{"formula": "tetragonal BaRu₂BP", "sg": "I4mm", "xc": "r²SCAN", "remark": "without LO-TO splitting", "highest optical phonon frequency at Γ [cm-1]": 531}